Simulation summary

Within r²SCAN + one-dimensional multiphonon theory with HSE06 coupling, substitutional As on the N site paired with a N vacancy (AsN–VN) in wurtzite gallium(III) nitride [P63mc] (net spin moment: 0 μB for charge +3, 1 μB for charge +2, metastable defect configuration for charge +2) (remark: one charge is never the lowest (negative U); one charge would lose its carrier to a band; other routes probably dominate; such values missed their lab check badly, and real capture can be far faster) is found to have an electron trapping cross-section at 300 K, direct multiphonon mechanism, trap charge +3 before capture of 4.5e-20 cm². Within DD-r²SCAN + one-dimensional multiphonon theory with HSE06 coupling, substitutional La on the Zr site paired with an O vacancy (LaZr–VO) in ordered Hf0.5Zr0.5O2 [Pc] (O site, CN = 1 Hf + 2 Zr, ⟨d⟩ = 2.11 Å, M = 1 μB (q = +2) and 0 μB (q = +1)) (remark: the host also self-traps holes; from an extrapolated curve; such values missed their lab check badly, and real capture can be far faster) is found to have a direct nonradiative multiphonon hole capture cross section at T = 300 K, initial charge state +1 of 2.3e-16 cm². Within HISS + one-dimensional multiphonon theory with HSE06 coupling, the As–vacancy pair (E center) (AsGe–VGe) in germanium-I (μ_tot(q = -2) = 1 μB, μ_tot(q = -3) = 0 μB) (remark: the carrier changes its orbital on the way; other routes probably dominate; such values missed their lab check badly, and real capture can be far faster) is found to have an electron trapping cross-section at 300 K, direct multiphonon mechanism, trap charge -2 before capture of 4.5e-17 cm². Within r²SCAN + one-dimensional multiphonon theory with HSE06 coupling, substitutional Ge on the Si site paired with substitutional Ge on the Si site (GeSi–GeSi) in β-trisilicon tetranitride [P63/m] (net spin moment: 1 μB for charge -1, 0 μB for charge -2, metastable defect configuration for charge -1) (remark: it has rearranged away from the named sites; one charge is never the lowest (negative U); such values missed their lab check badly, and real capture can be far faster) is found to have an electron trapping cross-section at 300 K, direct multiphonon mechanism, trap charge -1 before capture of 1e-19 cm². Within HISS + one-dimensional multiphonon theory with HSE06 coupling, substitutional N on the O site (NO) in α-aluminium oxide [R-3c] (μ_tot(q = +2) = 1 μB, μ_tot(q = +1) = 0 μB) (remark: the spin is unsure; such values missed their lab check badly, and real capture can be far faster) is found to have a direct nonradiative multiphonon hole capture cross section at T = 300 K, initial charge state +1 of 3.2e-18 cm². Within DD-r²SCAN + one-dimensional multiphonon theory with HSE06 coupling, a Si-on-C antisite paired with a C vacancy (SiC–VC) in 4H-carborundum (h and k C sites, moment 1 μB for q = +1 and 0 μB for q = 0, metastable structure for q = +1) (remark: from an extrapolated curve; such values missed their lab check badly, and real capture can be far faster) is found to have a direct nonradiative multiphonon hole capture cross section at T = 300 K, initial charge state 0 of 6e-18 cm². Substitutional O on the N site paired with H in an interstitial position (O_N–H_i) in wurtzite aluminium nitride (μ_tot(q = +1) = 1 μB, μ_tot(q = 0) = 0 μB) was studied in HSE06 + one-dimensional multiphonon theory (remark: one charge is never the lowest (negative U); such values missed their lab check badly, and real capture can be far faster), where its direct nonradiative multiphonon hole capture cross section at T = 300 K, initial charge state 0 equals 1.9e-15 cm², its direct nonradiative multiphonon hole capture cross section at T = 150 K, initial charge state 0 equals 2.6e-15 cm², its direct nonradiative multiphonon hole capture cross section at T = 450 K, initial charge state 0 equals 1.6e-15 cm², its Cp (300 K, direct multiphonon capture, defect charge q = 0 before capture) equals 1.7e-08 cm³/s and its Ea of the hole-capture cross-section σp(T) around 300 K (initial charge state q = 0) equals -0.01 eV. Substitutional C on the O site paired with an O vacancy (CO–VO) in monoclinic gallia (O sites with 3 Ga ligands, mean bond length 1.91 Å, and 4 Ga ligands, mean bond length 2.01 Å, net spin moment 1 μB when the charge is -1 and 0 μB when it is -2, metastable geometry at charge -2) was studied in HSE06 + one-dimensional multiphonon theory (remark: one charge is never the lowest (negative U); such values missed their lab check badly, and real capture can be far faster), where its electron trapping cross-section at 300 K, direct multiphonon mechanism, trap charge -1 before capture equals 4e-17 cm², its electron trapping cross-section at 150 K, direct multiphonon mechanism, trap charge -1 before capture equals 1.5e-18 cm², its electron trapping cross-section at 450 K, direct multiphonon mechanism, trap charge -1 before capture equals 1.8e-16 cm², its Cn (300 K, direct multiphonon capture, defect charge q = -1 before capture) equals 9.1e-10 cm³/s and its activation energy of the electron capture cross-section near 300 K, charge state -1 equals 0.11 eV. Ge on La's site in hexagonal La2O3 [P-3m1] (net spin 0 μB at charge -1 and 1 μB at charge -2) was studied in DD-r²SCAN + one-dimensional multiphonon theory with HSE06 coupling (remark: one charge is never the lowest (negative U); one vibration describes it poorly; from an extrapolated curve; such values missed their lab check badly, and real capture can be far faster), where its electron trapping cross-section at 300 K, direct multiphonon mechanism, trap charge -1 before capture equals 4.4e-22 cm². Within HISS + one-dimensional multiphonon theory with HSE06 coupling, substitutional Au paired with C in an interstitial position (Au_Si–C_i) in diamond cubic elemental silicon [Fd-3m] (μ_tot(q = +1) = 2 μB, μ_tot(q = 0) = 1 μB) (remark: the same atoms are lower as another defect; the spin is unsure; from an extrapolated curve; such values missed their lab check badly, and real capture can be far faster) is found to have a direct nonradiative multiphonon hole capture cross section at T = 300 K, initial charge state 0 of 4e-14 cm². Substitutional F on the O site (FO) in α-quartz germanium oxide [P3121] (μ_tot(q = +1) = 0 μB, μ_tot(q = 0) = 1 μB) was studied in DD-r²SCAN + one-dimensional multiphonon theory with HSE06 coupling (remark: one charge is never the lowest (negative U); one vibration describes it poorly; from an extrapolated curve; other routes probably dominate; near or past the s-wave limit, so it only shows fast capture; such values missed their lab check badly, and real capture can be far faster), where its electron trapping cross-section at 300 K, direct multiphonon mechanism, trap charge +1 before capture equals 1.9e-12 cm². Mn on Ti's site in anatase TiO2 [I41/amd] (net spin 2 μB at charge +1 and 3 μB at charge 0) was studied in r²SCAN + one-dimensional multiphonon theory with HSE06 coupling (remark: the same atoms are lower as another defect; the spin is unsure; may be a broken-symmetry spin state; other routes probably dominate; such values missed their lab check badly, and real capture can be far faster), where its electron trapping cross-section at 300 K, direct multiphonon mechanism, trap charge +1 before capture equals 3e-21 cm².